Simulation summary

compound; case; experiment; theory; Curie temperature from exchange parameters fitted to energies of magnetic configurations [K]
pyrochlore In2Mn2O7; transition: Curie; Curie temperature 120 K (pyrochlore); r²SCAN+U fit to orders, Monte Carlo; 132